Calculated properties

Compound	Symmetry	System	experimental value	Method	Remark	Result
cubic Au5Ca	F-43m, No. 216	lattice fixed to that of SrAu5	-	r2SCAN	-	isotropically averaged Drude plasma energy 4.487 eV; mean ρ_0 × λ over crystal directions 20.29 10⁻¹⁶ Ω m²
orthorhombic ZnBa	Cmcm, No. 63	-	-	LDA	doubtful: it relaxed to a cell whose proportions differ from the given one's by over 8%	isotropically averaged Drude plasma energy 3.163 eV; mean ρ_0 × λ over crystal directions 21.58 10⁻¹⁶ Ω m²
GaAl2N2P	P3m1	-0.75% uniaxial strain along [11-20]	-	r2SCAN	doubtful	isotropically averaged Drude plasma energy 1.623 eV
cubic RhNbTaTi	F-43m, No. 216	-	-	PBEsol	-	isotropically averaged Drude plasma energy 4.556 eV; mean ρ_0 × λ over crystal directions 10.88 10⁻¹⁶ Ω m²; Poisson's ratio (Hill) 0.327; longitudinal acoustic velocity (polycrystalline average) 5.280 km/s; transverse acoustic velocity v_T in polycrystalline form 2.679 km/s; Debye temperature from elastic constants 356.4 K
trigonal GaIn2Te2Se	P-3m1, No. 164	under biaxial strain of +3% in the (11-20) plane, other dimensions fixed	-	PBEsol	-	isotropically averaged Drude plasma energy 5.967 eV; mean ρ_0 × λ over crystal directions 12.63 10⁻¹⁶ Ω m²; elastic strain energy 16.00 meV per atom; average in-plane stress (tensile positive) 3.104 GPa
tetragonal SnAl2SrSi	I4mm, No. 107	-	-	PBEsol	-	isotropically averaged Drude plasma energy 4.555 eV; Drude ħω_p (ab-plane component) 4.528 eV; ħω_p,c 4.608 eV; mean ρ_0 × λ over crystal directions 21.23 10⁻¹⁶ Ω m²; basal-plane ρλ 21.14 10⁻¹⁶ Ω m²; product of resistivity and electron mean free path along the c direction 21.40 10⁻¹⁶ Ω m²
L12 PdPt3	-	-	-	PBEsol	-	isotropically averaged Drude plasma energy 7.759 eV; mean ρ_0 × λ over crystal directions 4.056 10⁻¹⁶ Ω m²; Poisson's ratio (Hill) 0.378; longitudinal acoustic velocity (polycrystalline average) 4.342 km/s; transverse acoustic velocity v_T in polycrystalline form 1.926 km/s; Debye temperature from elastic constants 263.1 K
BaSrPt	I4mm	on the lattice of BaSrCu	-	PBEsol	doubtful: two programs disagree under PBEsol	isotropically averaged Drude plasma energy 2.303 eV; Drude ħω_p (ab-plane component) 2.270 eV; mean ρ_0 × λ over crystal directions 34.20 10⁻¹⁶ Ω m²; basal-plane ρλ 33.42 10⁻¹⁶ Ω m²; product of resistivity and electron mean free path along the c direction 35.88 10⁻¹⁶ Ω m²
tetragonal KGeO3	P4mm, No. 99	lattice fixed to that of KSnO3	-	PBEsol	-	isotropically averaged Drude plasma energy 1.815 eV; Drude ħω_p (ab-plane component) 2.217 eV; ħω_p,c 0.232 eV; mean ρ_0 × λ over crystal directions 24.20 10⁻¹⁶ Ω m²; basal-plane ρλ 16.32 10⁻¹⁶ Ω m²; product of resistivity and electron mean free path along the c direction 695.2 10⁻¹⁶ Ω m²
hexagonal Li5Se	P-62m, No. 189	-	-	PBEsol	-	isotropically averaged Drude plasma energy 2.842 eV; Drude ħω_p (ab-plane component) 2.723 eV; ħω_p,c 3.066 eV; mean ρ_0 × λ over crystal directions 23.67 10⁻¹⁶ Ω m²; basal-plane ρλ 24.70 10⁻¹⁶ Ω m²; product of resistivity and electron mean free path along the c direction 21.85 10⁻¹⁶ Ω m²
tetragonal CuAuPt2	P4mm, No. 99	-	-	r2SCAN	-	isotropically averaged Drude plasma energy 6.279 eV; Drude ħω_p (ab-plane component) 6.747 eV; ħω_p,c 5.222 eV; mean ρ_0 × λ over crystal directions 8.424 10⁻¹⁶ Ω m²; basal-plane ρλ 7.217 10⁻¹⁶ Ω m²; product of resistivity and electron mean free path along the c direction 12.66 10⁻¹⁶ Ω m²
tetragonal AlZnSr4	P4/mmm, No. 123	lattice fixed to that of Ca4ZnAl	-	r2SCAN	-	isotropically averaged Drude plasma energy 3.262 eV; Drude ħω_p (ab-plane component) 3.502 eV; ħω_p,c 2.719 eV; mean ρ_0 × λ over crystal directions 22.26 10⁻¹⁶ Ω m²; basal-plane ρλ 19.05 10⁻¹⁶ Ω m²; product of resistivity and electron mean free path along the c direction 33.58 10⁻¹⁶ Ω m²
SrCdIn2Ge	I4mm	-	-	PBEsol	-	isotropically averaged Drude plasma energy 3.791 eV; Drude ħω_p (ab-plane component) 4.163 eV; ħω_p,c 2.908 eV; mean ρ_0 × λ over crystal directions 26.32 10⁻¹⁶ Ω m²; basal-plane ρλ 22.92 10⁻¹⁶ Ω m²; product of resistivity and electron mean free path along the c direction 37.40 10⁻¹⁶ Ω m²
hexagonal Sr2Si3Al	P-6m2, No. 187	lattice fixed to that of Sr2Ga3Al	-	r2SCAN	-	isotropically averaged Drude plasma energy 4.367 eV; Drude ħω_p (ab-plane component) 5.043 eV; ħω_p,c 2.520 eV; mean ρ_0 × λ over crystal directions 18.88 10⁻¹⁶ Ω m²; basal-plane ρλ 14.60 10⁻¹⁶ Ω m²; product of resistivity and electron mean free path along the c direction 45.62 10⁻¹⁶ Ω m²
cubic PdY3Ba	Pm-3m, No. 221	-	-	r2SCAN	-	isotropically averaged Drude plasma energy 2.684 eV; mean ρ_0 × λ over crystal directions 17.48 10⁻¹⁶ Ω m²
AlB2-type zirconium diboride	-	+1.5% shear deformation between [0001] and [1-100]	-	PBEsol	doubtful	isotropically averaged Drude plasma energy 4.486 eV
tetragonal Ta2YGe2	I4/mmm, No. 139	-	-	r2SCAN	-	isotropically averaged Drude plasma energy 4.116 eV; Drude ħω_p (ab-plane component) 4.725 eV; ħω_p,c 2.484 eV; mean ρ_0 × λ over crystal directions 20.19 10⁻¹⁶ Ω m²; basal-plane ρλ 16.18 10⁻¹⁶ Ω m²; product of resistivity and electron mean free path along the c direction 39.99 10⁻¹⁶ Ω m²
tetragonal Rh2ScCa	P4/mmm, No. 123	lattice fixed to that of CaYRh2	-	PBEsol	-	isotropically averaged Drude plasma energy 5.244 eV; Drude ħω_p (ab-plane component) 5.342 eV; ħω_p,c 5.041 eV; mean ρ_0 × λ over crystal directions 13.75 10⁻¹⁶ Ω m²; basal-plane ρλ 13.31 10⁻¹⁶ Ω m²; product of resistivity and electron mean free path along the c direction 14.70 10⁻¹⁶ Ω m²
trigonal Al2BaH2	P-3m1, No. 164	lattice fixed to that of BaGa2H2	-	PBEsol	doubtful	isotropically averaged Drude plasma energy 2.024 eV; Drude ħω_p (ab-plane component) 2.130 eV; ħω_p,c 1.794 eV; mean ρ_0 × λ over crystal directions 74.25 10⁻¹⁶ Ω m²; basal-plane ρλ 67.16 10⁻¹⁶ Ω m²; product of resistivity and electron mean free path along the c direction 94.14 10⁻¹⁶ Ω m²
tetragonal AlZnBa4	P4/mmm, No. 123	-	-	r2SCAN	-	isotropically averaged Drude plasma energy 2.849 eV; Drude ħω_p (ab-plane component) 3.273 eV; ħω_p,c 1.714 eV; mean ρ_0 × λ over crystal directions 27.94 10⁻¹⁶ Ω m²; basal-plane ρλ 21.46 10⁻¹⁶ Ω m²; product of resistivity and electron mean free path along the c direction 70.41 10⁻¹⁶ Ω m²
cubic ZnScAl2	F-43m, No. 216	lattice fixed to that of Mg2ScZn	-	PBEsol	-	isotropically averaged Drude plasma energy 6.529 eV; mean ρ_0 × λ over crystal directions 8.034 10⁻¹⁶ Ω m²
tetragonal CuPtMg4	I422, No. 97	-	-	r2SCAN	-	isotropically averaged Drude plasma energy 6.150 eV; Drude ħω_p (ab-plane component) 6.639 eV; ħω_p,c 5.033 eV; mean ρ_0 × λ over crystal directions 12.32 10⁻¹⁶ Ω m²; basal-plane ρλ 10.87 10⁻¹⁶ Ω m²; product of resistivity and electron mean free path along the c direction 16.82 10⁻¹⁶ Ω m²
tetragonal InLa3Mg2	P4/mmm, No. 123	-	-	r2SCAN	-	isotropically averaged Drude plasma energy 3.085 eV; Drude ħω_p (ab-plane component) 2.966 eV; ħω_p,c 3.311 eV; mean ρ_0 × λ over crystal directions 17.12 10⁻¹⁶ Ω m²; basal-plane ρλ 17.36 10⁻¹⁶ Ω m²; product of resistivity and electron mean free path along the c direction 16.66 10⁻¹⁶ Ω m²
tetragonal CuInMg	P4/nmm, No. 129	-	-	PBEsol	-	isotropically averaged Drude plasma energy 8.213 eV; Drude ħω_p (ab-plane component) 8.562 eV; ħω_p,c 7.468 eV; mean ρ_0 × λ over crystal directions 8.576 10⁻¹⁶ Ω m²; basal-plane ρλ 8.143 10⁻¹⁶ Ω m²; product of resistivity and electron mean free path along the c direction 9.597 10⁻¹⁶ Ω m²
tetragonal V2Ti2GeSi	P4mm, No. 99	-	-	PBEsol	-	isotropically averaged Drude plasma energy 3.666 eV; Drude ħω_p (ab-plane component) 4.023 eV; ħω_p,c 2.820 eV; mean ρ_0 × λ over crystal directions 14.35 10⁻¹⁶ Ω m²; basal-plane ρλ 12.50 10⁻¹⁶ Ω m²; product of resistivity and electron mean free path along the c direction 20.39 10⁻¹⁶ Ω m²
ScZrW4	F-43m	-	-	PBEsol	-	isotropically averaged Drude plasma energy 4.156 eV; mean ρ_0 × λ over crystal directions 14.77 10⁻¹⁶ Ω m²; Poisson's ratio (Hill) 0.327; longitudinal acoustic velocity (polycrystalline average) 4.911 km/s; transverse acoustic velocity v_T in polycrystalline form 2.490 km/s; Debye temperature from elastic constants 316.8 K
hexagonal RuLaP	P63/mmc, No. 194	-	-	r2SCAN	-	isotropically averaged Drude plasma energy 4.339 eV; Drude ħω_p (ab-plane component) 4.827 eV; ħω_p,c 3.141 eV; mean ρ_0 × λ over crystal directions 12.89 10⁻¹⁶ Ω m²; basal-plane ρλ 11.48 10⁻¹⁶ Ω m²; product of resistivity and electron mean free path along the c direction 17.11 10⁻¹⁶ Ω m²
orthorhombic Ta3NbSi2	Fmm2, No. 42	lattice fixed to that of HfTa3Si2	-	PBEsol	doubtful	isotropically averaged Drude plasma energy 3.167 eV
RuO2	P42/mnm	+1.8% shear strain between [110] and [001]	unstrained RuO2 (P42/mnm): plasma energy = 5.22 eV (Drude term of Drude-Lorentz fit, bulk)	r2SCAN	-	isotropically averaged Drude plasma energy 3.422 eV; mean ρ_0 × λ over crystal directions 13.85 10⁻¹⁶ Ω m²; elastic strain energy 1.286 meV per atom; shear stress 2.203 GPa
SrPtZn	P63/mmc	-	-	r2SCAN	-	isotropically averaged Drude plasma energy 5.096 eV; Drude ħω_p (ab-plane component) 5.547 eV; ħω_p,c 4.046 eV; mean ρ_0 × λ over crystal directions 16.39 10⁻¹⁶ Ω m²; basal-plane ρλ 14.12 10⁻¹⁶ Ω m²; product of resistivity and electron mean free path along the c direction 24.18 10⁻¹⁶ Ω m²
tetragonal Hf2Ge	I4/mcm, No. 140	[100] axis strained uniaxially by +4.5%	-	r2SCAN	-	isotropically averaged Drude plasma energy 3.575 eV; mean ρ_0 × λ over crystal directions 21.10 10⁻¹⁶ Ω m²; elastic strain energy 26.04 meV per atom; σ (uniaxial, tension positive) 9.443 GPa
hexagonal Sn2Ba	P63/mmc, No. 194	-	-	PBEsol	doubtful	isotropically averaged Drude plasma energy 2.234 eV; ħω_p,c 1.968 eV